DFT results

Crystal & Space group & Case & Method & Remark & Result \\
\hline
AgHg$_{2}$InTe$_{4}$ & I$\bar{4}$2m & - & HSE06 & - & calculated band gap 0.43 eV \\
Fe$_{6}$CoGe & I4/mmm & - & r2SCAN & - & shear modulus 76 GPa; Young's modulus 200 GPa \\
MnFe$_{6}$Co$_{5}$ & Cmmm & (100) face & r2SCAN & - & work function 4.80 eV \\
Ti$_{2}$Nb$_{3}$Mo$_{4}$ & I4/mmm & - & r2SCAN & - & bulk modulus 192 GPa \\
HfGeO$_{4}$ & I4$_{1}$/a & - & r²SCAN+rVV10 & - & density 8.51 g/cm³; energy above competing phases -17 meV/atom; cohesive energy 6.59 eV/atom \\
ordered Ga$_{0.5}$Al$_{0.5}$N & Pna2$_{1}$ & - & the study of doping limits (r²SCAN, against HSE06's band edges) & - & p-type doping limit above the valence-band top 0.27 eV; n-type doping limit below the conduction-band bottom -0.43 eV \\
Ti2AsPo2 & R-3m & - & r²SCAN+rVV10 & - & exfoliation energy 23.42 meV/Å² \\
RbYZnTe3 & Cmcm & - & HSE06 & - & calculated band gap 2.17 eV \\
Sc3Zn3N & Fd-3m & - & r2SCAN & - & shear modulus 84 GPa; Young's modulus 202 GPa \\
Sc$_{2}$Mg$_{2}$Hf & R$\bar{3}$m & - & r2SCAN & the magnetic order is undecided & largest atomic moment 0.24 μB; magnetisation 0.10 T; size of the spin polarisation at Fermi level 9 %; lead of parallel spins over the best other order 1 meV per magnetic atom \\
Ga$_{2}$SiSe & I$\bar{4}$2d & - & QSGW & - & least direct gap by QSGW 2.17 eV \\
Cu$_{24}$FeSn$_{4}$W$_{3}$S$_{32}$ & I$\bar{4}$2m & - & r2SCAN & - & density 5.05 g/cm³; energy above competing phases 41 meV/atom; cohesive energy 4.02 eV/atom; states at Fermi level 0.21 per eV per atom \\
Gd$_{3}$Al & Pm$\bar{3}$m & - & r2SCAN & - & volume 27.8 Å³ per atom \\
HgZn$_{2}$Se$_{3}$ & Cc & - & r²SCAN+rVV10 & - & density 6.44 g/cm³; energy above competing phases 15 meV/atom; cohesive energy 2.64 eV/atom \\
InAsTe$_{3}$ & C2/m & elements: metals & r2SCAN & - & energy of the cheapest swap of two unlike atoms 0.43 eV \\
NbNiAl & Amm2 & - & r2SCAN & - & volume 14.1 Å³ per atom \\
Hf$_{4}$GeC$_{2}$ & Cmcm & - & r²SCAN+rVV10 & - & shear modulus 114 GPa; Young's modulus 285 GPa \\
Rb2Mg2S3 & C2/m & - & G₀W₀@r²SCAN (with r²SCAN's spin-orbit coupling added) & - & calculated least direct gap by G0W0 with spin-orbit coupling 4.42 eV; calculated excess of the least direct gap over the band gap by G0W0 with spin-orbit coupling 0.04 eV \\
MgAg$_{6}$Al$_{3}$ & P2$_{1}$/m & (001) face & r2SCAN & - & surface energy 0.88 J/m² \\
Ca$_{7}$TiN$_{6}$ & Ibam & - & r2SCAN & - & density 2.99 g/cm³; energy above competing phases 27 meV/atom; cohesive energy 4.61 eV/atom \\
mariinskite (BeCr$_{2}$O$_{4}$) & - & - & HSE06 & - & calculated least direct gap 4.65 eV \\
Ca$_{2}$CdS$_{3}$ & Fdd2 & (111) face & r2SCAN & perhaps lowered by a distortion & surface energy 0.65 J/m² \\
Tm4Rh7Ge6 & Im-3m & - & r2SCAN & - & bulk modulus 154 GPa \\
In$_{2}$SiS$_{3}$ & P$\bar{1}$ & (010) face & r²SCAN+rVV10 & - & surface energy 0.19 J/m² \\